Calculated properties

orthorhombic Co$_2$Ir$_3$Al$_4$ (Pmmm, No. 47), spins 120° spiral / PBEsol / mean NN distance 2.485 Å
cubic LiTiRhPb (F$\bar{4}$3m, No. 216) / HSE06 / volumetric mass density 9.590 g/cm^3 / mean NN distance 2.738 Å / lattice parameter along the a axis 6.323 Å / avg. NN distance at the Ti site (8 neighbors) 2.738 Å
NaLiV2Se3S (C2/m), +3% biaxial strain in the (001) plane / r2SCAN+D3(BJ) / calculated bandgap 0.37 eV
monoclinic Zr$_2$WTiTe$_8$ (C2/m, No. 12), -1.5% biaxial strain in the (100) plane / LDA / electronic DOS in a window of about ±0.4 eV centered on the Fermi energy 0.568 states/eV per atom
monoclinic As$_2$SeSBr$_2$ (Pm, No. 6) / rev-vdW-DF2 / hole effective mass (harmonic mean over directions) 1.333 mₑ
trigonal Al$_6$Se$_5$S (P3m1, No. 156) / r2SCAN+D3(BJ) / elastic stiffness c13 9.26 GPa / elastic stiffness c33 32.76 GPa / elastic stiffness c44 8.30 GPa / Voigt-Reuss-Hill Poisson ratio ν$_{VRH}$ 0.248
triclinic FeRh$_2$S$_4$ (P$\bar{1}$, No. 2), on the lattice of FeRh2Se4 / LDA / total magnetic moment per atom 0.00 μB per atom
monoclinic Mn$_4$Bi$_3$ (C2/m, No. 12) / PET-OMat-S (machine-learned potential) / arithmetic mean of the Voigt and Reuss shear moduli 24.42 GPa / modulus of elasticity (Hill average) 63.08 GPa / Voigt-Reuss-Hill Poisson ratio ν$_{VRH}$ 0.292 / longitudinal wave velocity of the polycrystalline aggregate 2.983 km s⁻¹ / transverse elastic wave velocity in the polycrystal 1.617 km s⁻¹ / elastic-constant Debye temperature T$_D$ 193.2 K
monoclinic RbFeSe$_2$ (C2/c, No. 15) / rMGGAC / total magnetic moment per atom 0.00 μB per atom
rhombohedral MgIrF$_6$ (R$\bar{3}$, No. 148) / PBEsol / electronic DOS in a window of about ±0.2 eV centered on the Fermi energy 0.896 states/eV per atom / spin polarization around the Fermi energy -97.56 % / arithmetic mean of the Voigt and Reuss shear moduli 24.83 GPa / modulus of elasticity (Hill average) 55.45 GPa / elastic stiffness c11 48.83 GPa / elastic stiffness c12 -7.79 GPa
tetragonal Co$_2$CrS$_4$ (I$\bar{4}$2m, No. 121) / HSE06 (remark: doubtful) / total magnetic moment per atom 0.57 μB per atom
rhombohedral PbHg$_3$STe$_3$ (R3m, No. 160) / SevenNet-0 (machine-learned potential) / arithmetic mean of the Voigt and Reuss shear moduli 5.32 GPa / modulus of elasticity (Hill average) 15.05 GPa / elastic stiffness c11 37.79 GPa / elastic stiffness c12 25.79 GPa / elastic stiffness c13 23.32 GPa / elastic stiffness c33 46.22 GPa